Relaxed structures from a DFT study of the ligand transfer F* + AlCl(CH3)2 → Cl* + AlF(CH3)2, which hands Cl to a top In atom (originally bonded to 6 F; already with 1 Cl in place of as many F) on InF3(01-12)

They can include metastable forms and reference structures, such as a clean host or a free molecule. Learned potentials proposed many of the starting structures, and made any amorphous part.

A slab (AlC2Cl2F71H6In24), relaxed in r2SCAN+rVV10 with the first 24 atoms held:
106
Lattice="11.4597 0 0 5.7299 10.2496 0 0 0 27.5" pbc="T T F"
F 4.925 1.24 6.003
F 10.655 1.24 6.003
F 7.801 6.435 6
F 13.531 6.436 6
F 10.554 8.828 6.565
F 16.284 8.828 6.565
F 7.689 9.105 6.56
F 13.419 9.105 6.56
F 5.389 3.709 6.727
F 11.118 3.709 6.727
F 2.524 3.971 6.723
F 8.254 3.971 6.723
In 0.406 0.037 7.272
In 6.136 0.037 7.272
F 1.966 1.437 7.312
F 7.696 1.437 7.312
In 3.796 2.465 7.317
In 9.526 2.465 7.317
In 6.662 5.218 7.319
In 12.392 5.218 7.319
F 4.825 6.239 7.313
F 10.555 6.239 7.314
In 9 7.645 7.278
In 14.73 7.645 7.277
F 4.738 1.002 8.486
F 10.454 0.99 8.478
F 7.548 6.726 8.46
F 13.287 6.723 8.46
F 9.628 8.372 9.125
F 15.343 8.376 9.133
F 6.755 9.583 9.133
F 12.495 9.567 9.127
F 9.458 3.345 9.196
F 3.714 3.353 9.189
F 6.626 4.293 9.178
F 12.335 4.334 9.202
F 5.85 6.778 10.528
F 3 0.879 10.598
F 8.723 0.889 10.567
F 8.796 5.922 10.593
F 14.492 5.95 10.648
F 11.594 6.801 10.556
F 5.951 1.765 10.718
F 11.694 1.77 10.687
In 4.086 2.574 11.091
In 9.827 2.557 11.1
In 6.951 5.104 11.076
In 12.655 5.114 11.126
In 9.791 7.659 11.094
In 15.535 7.666 11.096
In 6.936 10.245 11.113
In 12.671 10.239 11.097
F 5.087 4.323 11.545
F 7.942 8.484 11.512
F 10.816 4.299 11.604
F 13.738 8.549 11.631
F 10.87 9.362 11.584
F 16.583 9.38 11.606
F 2.312 3.464 11.667
F 8.057 3.454 11.676
F 10.029 1.783 13.037
F 4.204 1.862 13.049
F 7.275 5.858 12.985
F 12.942 5.891 13.045
F 4.407 6.949 13.023
F 10.12 6.851 12.992
F 1.384 0.673 13.08
F 7.2 0.688 13.051
F 6.296 3.42 13.677
F 12.103 3.46 13.774
F 9.167 9.229 13.802
F 14.922 9.23 14.312
F 6.376 8.591 14.606
F 11.911 8.688 14.561
F 9.189 3.97 14.748
In 7.317 4.848 14.808
In 10.63 2.482 14.9
In 4.788 2.634 14.892
F 3.378 4.155 14.914
In 12.933 5.015 14.931
In 10.096 7.698 14.883
In 7.701 10.176 14.93
In 4.544 7.601 14.981
In 13.256 10.239 14.961
F 5.651 5.936 15.378
F 8.49 6.432 15.424
F 14.167 6.642 15.446
F 3.081 1.596 15.524
F 5.826 0.982 15.563
F 8.922 1.432 15.591
F 11.348 6.213 15.561
F 11.75 0.917 15.651
F 6.227 3.587 16.151
F 11.82 3.699 16.203
Cl 9.05 9.026 16.747
F 13.348 9.37 16.872
Cl 4.752 8.395 17.318
H 12.426 6.628 17.834
H 14.05 5.982 18.076
Al 14.081 8.538 18.255
C 13.342 6.742 18.421
H 9.011 0.507 19.35
H 13.091 6.497 19.456
C 14.307 9.815 19.698
H 13.352 10.055 20.174
H 14.963 9.427 20.482

A slab (AlC2Cl2F71H6In24), relaxed in r2SCAN+rVV10 with the first 24 atoms held:
106
Lattice="11.4597 0 0 5.7299 10.2496 0 0 0 27.5" pbc="T T F"
F 4.925 1.24 6.003
F 10.655 1.24 6.003
F 7.801 6.435 6
F 13.531 6.436 6
F 10.554 8.828 6.565
F 16.284 8.828 6.565
F 7.689 9.105 6.56
F 13.419 9.105 6.56
F 5.389 3.709 6.727
F 11.118 3.709 6.727
F 2.524 3.971 6.723
F 8.254 3.971 6.723
In 0.406 0.037 7.272
In 6.136 0.037 7.272
F 1.966 1.437 7.312
F 7.696 1.437 7.312
In 3.796 2.465 7.317
In 9.526 2.465 7.317
In 6.662 5.218 7.319
In 12.392 5.218 7.319
F 4.825 6.239 7.313
F 10.555 6.239 7.314
In 9 7.645 7.278
In 14.73 7.645 7.277
F 4.736 1 8.485
F 10.456 0.992 8.479
F 7.546 6.727 8.459
F 13.287 6.722 8.46
F 9.629 8.368 9.128
F 15.342 8.37 9.138
F 6.754 9.583 9.133
F 12.495 9.562 9.123
F 9.459 3.348 9.194
F 3.715 3.356 9.187
F 6.625 4.298 9.181
F 12.339 4.331 9.201
F 5.85 6.782 10.539
F 2.996 0.883 10.593
F 8.723 0.893 10.559
F 8.794 5.925 10.595
F 14.493 5.953 10.649
F 11.595 6.804 10.555
F 5.952 1.769 10.705
F 11.694 1.772 10.688
In 4.086 2.575 11.087
In 9.827 2.559 11.098
In 6.95 5.106 11.079
In 12.656 5.116 11.121
In 9.792 7.661 11.097
In 15.534 7.668 11.107
In 6.935 10.246 11.112
In 12.67 10.243 11.087
F 5.086 4.324 11.546
F 7.942 8.486 11.51
F 10.814 4.303 11.594
F 13.737 8.556 11.633
F 10.869 9.368 11.578
F 16.582 9.384 11.609
F 2.315 3.468 11.669
F 8.057 3.455 11.675
F 7.205 0.71 13.033
F 10.024 1.785 13.036
F 4.216 1.852 13.039
F 7.274 5.862 12.989
F 12.947 5.905 13.039
F 10.128 6.848 12.993
F 4.397 6.95 13.038
F 1.387 0.674 13.079
F 6.299 3.429 13.675
F 12.087 3.472 13.759
F 9.162 9.219 13.8
F 14.916 9.222 14.303
F 11.912 8.697 14.522
F 6.367 8.593 14.609
F 9.184 3.968 14.76
In 7.315 4.856 14.813
In 10.63 2.485 14.897
In 4.787 2.635 14.882
F 3.379 4.154 14.866
In 12.934 5.016 14.914
In 10.11 7.699 14.884
In 7.701 10.17 14.929
In 13.255 10.248 14.936
In 4.533 7.604 14.999
F 5.659 5.951 15.399
F 8.502 6.433 15.421
F 3.08 1.596 15.513
F 14.175 6.617 15.491
F 11.754 0.923 15.647
F 5.825 0.983 15.551
F 8.929 1.424 15.589
F 11.375 6.231 15.577
F 6.221 3.587 16.148
F 11.83 3.702 16.193
Cl 9.062 9.033 16.745
F 13.34 9.363 16.832
Cl 4.772 8.434 17.323
H 13.34 6.439 17.991
Al 14.157 8.836 18.311
H 9.096 0.989 18.841
C 13.419 7.121 18.842
H 12.417 7.218 19.27
C 8.726 0.145 19.428
H 14.039 6.627 19.595
H 7.799 0.467 19.91
H 15.182 10.212 20.224

A slab (AlC2Cl2F71H6In24), relaxed in r2SCAN+rVV10 with the first 24 atoms held:
106
Lattice="11.4597 0 0 5.7299 10.2496 0 0 0 27.5" pbc="T T F"
F 4.925 1.24 6.003
F 10.655 1.24 6.003
F 7.801 6.435 6
F 13.531 6.436 6
F 10.554 8.828 6.565
F 16.284 8.828 6.565
F 7.689 9.105 6.56
F 13.419 9.105 6.56
F 5.389 3.709 6.727
F 11.118 3.709 6.727
F 2.524 3.971 6.723
F 8.254 3.971 6.723
In 0.406 0.037 7.272
In 6.136 0.037 7.272
F 1.966 1.437 7.312
F 7.696 1.437 7.312
In 3.796 2.465 7.317
In 9.526 2.465 7.317
In 6.662 5.218 7.319
In 12.392 5.218 7.319
F 4.825 6.239 7.313
F 10.555 6.239 7.314
In 9 7.645 7.278
In 14.73 7.645 7.277
F 4.709 0.982 8.477
F 10.475 1.023 8.489
F 7.561 6.708 8.474
F 13.297 6.704 8.464
F 9.645 8.368 9.116
F 6.777 9.619 9.141
F 12.492 9.556 9.115
F 3.771 3.393 9.171
F 9.423 3.38 9.179
F 6.596 4.297 9.187
F 12.366 4.298 9.185
F 15.347 8.313 9.158
F 8.728 0.908 10.518
F 11.606 6.774 10.503
F 3.004 0.889 10.585
F 5.999 1.783 10.594
F 8.803 5.922 10.637
F 5.836 6.745 10.631
F 11.727 1.782 10.711
F 14.548 5.917 10.653
In 4.133 2.558 11.04
In 6.954 0.012 11.072
In 9.843 2.565 11.05
In 6.969 5.081 11.076
In 12.69 5.102 11.095
In 9.832 7.663 11.079
In 15.52 7.662 11.172
In 6.957 10.242 11.157
F 10.827 4.316 11.533
F 7.984 8.477 11.493
F 16.567 9.403 11.493
F 2.383 3.465 11.633
F 13.688 8.537 11.586
F 10.885 9.383 11.573
F 8.076 3.448 11.729
F 5.205 4.194 11.723
F 4.397 1.681 12.925
F 7.195 0.817 12.987
F 10.044 1.799 12.976
F 7.228 5.79 13.024
F 12.987 5.979 12.977
F 10.247 6.904 12.977
F 1.402 0.588 13.143
F 4.224 6.951 13.14
F 12.174 3.534 13.61
F 15.126 9.479 13.82
F 9.144 9.21 13.86
F 6.279 8.429 14.047
F 6.363 3.377 14.324
F 12.141 8.784 14.434
F 3.371 3.944 14.525
F 9.493 4.167 14.555
In 7.782 0.082 14.826
In 4.624 2.313 14.845
In 10.781 2.528 14.76
In 7.607 4.957 14.837
In 13.075 5.022 14.807
In 10.351 7.814 14.842
In 4.425 7.906 15.003
In 7.509 9.82 15.013
F 8.584 6.701 15.276
F 2.922 1.334 15.442
F 11.664 0.871 15.541
F 8.964 1.688 15.514
F 5.574 5.811 15.489
F 11.556 6.274 15.513
F 6.062 1.008 15.61
F 14.442 6.411 15.572
F 11.998 3.693 16.084
F 14.394 9.029 16.171
F 4.877 3.421 16.683
H 8.251 3.603 16.746
Cl 9.472 9.049 16.779
Cl 5.984 8.512 16.859
Al 5.615 4.954 17.031
C 7.613 4.409 17.132
H 8.254 5.189 17.546
H 7.183 3.869 17.994
H 3.986 6.394 18.333
C 4.848 5.772 18.591
H 5.553 6.416 19.121
H 4.499 5.008 19.291

A slab (AlC2Cl2F71H6In24), relaxed in r2SCAN+rVV10 with the first 24 atoms held:
106
Lattice="11.4597 0 0 5.7299 10.2496 0 0 0 27.5" pbc="T T F"
F 4.925 1.24 6.003
F 10.655 1.24 6.003
F 7.801 6.435 6
F 13.531 6.436 6
F 10.554 8.828 6.565
F 16.284 8.828 6.565
F 7.689 9.105 6.56
F 13.419 9.105 6.56
F 5.389 3.709 6.727
F 11.118 3.709 6.727
F 2.524 3.971 6.723
F 8.254 3.971 6.723
In 0.406 0.037 7.272
In 6.136 0.037 7.272
F 1.966 1.437 7.312
F 7.696 1.437 7.312
In 3.796 2.465 7.317
In 9.526 2.465 7.317
In 6.662 5.218 7.319
In 12.392 5.218 7.319
F 4.825 6.239 7.313
F 10.555 6.239 7.314
In 9 7.645 7.278
In 14.73 7.645 7.277
F 4.729 0.994 8.481
F 10.444 0.982 8.476
F 7.573 6.704 8.469
F 13.288 6.714 8.465
F 9.625 8.358 9.133
F 15.354 8.384 9.119
F 6.768 9.59 9.133
F 12.506 9.58 9.117
F 3.691 3.338 9.199
F 9.49 3.338 9.21
F 6.626 4.294 9.178
F 12.337 4.289 9.184
F 11.553 6.723 10.514
F 5.839 6.77 10.489
F 3.002 0.878 10.585
F 8.805 5.891 10.642
F 14.533 5.909 10.596
F 8.752 0.873 10.653
F 5.959 1.767 10.685
F 11.687 1.751 10.705
In 4.088 2.561 11.099
In 9.838 2.573 11.128
In 6.934 5.108 11.083
In 12.695 5.094 11.074
In 9.795 7.642 11.102
In 15.525 7.659 11.078
In 6.952 10.238 11.122
In 12.668 10.24 11.09
F 5.076 4.315 11.537
F 7.959 8.484 11.538
F 13.656 8.458 11.469
F 8.049 3.455 11.646
F 10.868 9.346 11.563
F 16.615 9.348 11.586
F 2.31 3.441 11.726
F 10.922 4.232 11.728
F 4.289 1.77 13.017
F 13.019 5.885 12.977
F 7.173 5.984 12.963
F 4.413 6.92 12.993
F 10.162 6.884 13.009
F 7.051 0.619 13.072
F 1.459 0.679 13.093
F 10.06 1.839 13.089
F 6.329 3.509 13.652
F 14.888 9.31 13.685
F 9.243 9.197 13.869
F 12.108 3.438 14.304
F 8.969 4.097 14.471
F 3.603 4.172 14.598
F 6.347 8.716 14.592
In 4.921 2.557 14.839
In 7.142 5.053 14.816
In 4.459 7.894 14.836
In 13.218 5.094 14.867
In 10.154 7.622 14.95
F 12.04 8.556 14.871
In 13.396 10.122 14.914
In 10.326 2.634 14.985
In 7.797 10.222 14.951
F 11.363 5.988 15.349
F 14.295 6.732 15.433
F 3.199 1.64 15.525
F 5.628 6.324 15.516
F 8.475 6.475 15.486
F 5.975 0.926 15.573
F 8.627 1.585 15.551
F 6.121 3.748 16.13
F 14.803 9.14 16.166
Cl 11.651 0.921 16.263
F 10.472 3.696 16.8
F 13.041 4.402 16.837
Cl 9.143 9.041 16.769
H 11.757 6.946 17.9
Al 11.65 4.374 17.973
H 10.081 6.401 18.013
C 11.099 6.205 18.368
H 12.588 2.178 18.939
C 12.037 3.037 19.33
H 11.098 6.423 19.439
H 11.122 2.648 19.788
H 12.636 3.46 20.141

A slab (AlC2Cl2F71H6In24), relaxed in r2SCAN+rVV10 with the first 24 atoms held:
106
Lattice="11.4597 0 0 5.7299 10.2496 0 0 0 27.5" pbc="T T F"
F 4.925 1.24 6.003
F 10.655 1.24 6.003
F 7.801 6.435 6
F 13.531 6.436 6
F 10.554 8.828 6.565
F 16.284 8.828 6.565
F 7.689 9.105 6.56
F 13.419 9.105 6.56
F 5.389 3.709 6.727
F 11.118 3.709 6.727
F 2.524 3.971 6.723
F 8.254 3.971 6.723
In 0.406 0.037 7.272
In 6.136 0.037 7.272
F 1.966 1.437 7.312
F 7.696 1.437 7.312
In 3.796 2.465 7.317
In 9.526 2.465 7.317
In 6.662 5.218 7.319
In 12.392 5.218 7.319
F 4.825 6.239 7.313
F 10.555 6.239 7.314
In 9 7.645 7.278
In 14.73 7.645 7.277
F 4.729 0.995 8.481
F 10.444 0.981 8.476
F 7.573 6.705 8.469
F 13.288 6.714 8.464
F 9.626 8.36 9.131
F 15.354 8.383 9.119
F 6.768 9.59 9.133
F 12.507 9.58 9.117
F 3.692 3.338 9.199
F 9.491 3.337 9.211
F 6.626 4.294 9.178
F 12.338 4.288 9.183
F 11.553 6.723 10.513
F 5.839 6.77 10.489
F 3.003 0.876 10.586
F 8.805 5.891 10.64
F 14.534 5.909 10.594
F 8.753 0.872 10.656
F 5.96 1.766 10.686
F 11.688 1.75 10.704
In 4.09 2.56 11.099
In 9.838 2.573 11.13
In 6.935 5.108 11.083
In 12.696 5.094 11.072
In 9.795 7.643 11.099
In 15.526 7.657 11.078
In 6.952 10.238 11.122
In 12.669 10.239 11.092
F 5.077 4.315 11.536
F 7.958 8.483 11.536
F 13.656 8.456 11.469
F 8.05 3.454 11.645
F 10.869 9.345 11.563
F 16.616 9.346 11.587
F 2.311 3.44 11.725
F 10.924 4.232 11.728
F 4.29 1.769 13.017
F 13.026 5.883 12.975
F 7.173 5.984 12.963
F 4.414 6.918 12.994
F 10.159 6.885 13.006
F 7.049 0.614 13.075
F 1.457 0.676 13.095
F 10.062 1.838 13.09
F 6.33 3.507 13.651
F 14.886 9.306 13.687
F 9.24 9.196 13.87
F 12.114 3.431 14.302
F 8.969 4.095 14.464
F 3.606 4.169 14.599
F 6.343 8.718 14.601
In 4.924 2.554 14.839
In 7.144 5.05 14.815
In 4.458 7.89 14.837
In 13.22 5.088 14.864
In 10.152 7.62 14.948
F 12.039 8.552 14.882
In 13.397 10.119 14.917
In 10.328 2.636 14.985
In 7.795 10.222 14.954
F 11.359 5.977 15.325
F 14.295 6.727 15.434
F 3.203 1.637 15.526
F 5.63 6.321 15.515
F 8.478 6.469 15.491
F 5.977 0.923 15.577
F 8.63 1.582 15.551
F 6.124 3.744 16.129
F 14.802 9.136 16.169
Cl 11.656 0.931 16.271
F 10.462 3.716 16.791
F 13.034 4.405 16.838
Cl 9.143 9.036 16.768
H 11.678 6.977 17.779
Al 11.636 4.4 17.964
H 10.048 6.41 18.151
C 11.11 6.24 18.36
H 12.554 2.21 18.956
C 11.992 3.069 19.333
H 11.261 6.499 19.412
H 11.068 2.679 19.77
H 12.573 3.495 20.157
